LAK on r2SCAN geometries run on amorphous phase of In-Ga-Zn-O with 4:1:1 cation stoichiometry, O atom (bonded to 3 In; 3.63 Å from the defect) at an O vacancy (charge 0; the missing O was bonded to 4 In; nearest metals In at 1.7 Å, In at 1.9 Å, In at 2.4 Å, In at 2.7 Å and In at 3.5 Å) (remark: such values missed their lab check; a learned potential made the glass) finished: ¹⁷O QCC (C_Q) = 3.10 MHz
DFT-PBEsol run on surface-hydroxylated α-Al2O3(0001) with bridge-bonded OH at an areal density of 15.3 nm⁻², band of the bend of CH bonded to two C and Hf (mixed with the bend of OH bonded to two Al; the 6th highest in wavenumber of 8 such; one mode per cell) at the reacting site after the step O-H* + Hf(MeCp)2Me(OMe) → O-Hf(MeCp)2(OMe)* + CH4, cell covering 1.4 square nanometres (remark: not checked against measurements; the product may have lower forms; rough, from few k-points) finished: in-plane infrared intensity I_x + I_y per cell = 53 km/mol